The V_Rb defect in In5RbS8 (C2/m, no. 12) was studied in r2SCAN with HSE06 band edges (remark: further charges may be stable), where its (0/−) defect level above the top of the valence band equals 0.49 eV and its (0/−) defect level below the bottom of the conduction band equals 1.85 eV.

The Sn_Si-Si_i complex in diamond cubic silicon was studied in HSE06, where its metastable (2+/+) defect level above the top of the valence band equals 0.74 eV, its metastable (2+/+) defect level below the bottom of the conduction band equals 0.41 eV, its metastable (+/0) defect level above the top of the valence band equals 0.73 eV and its metastable (+/0) defect level below the bottom of the conduction band equals 0.41 eV.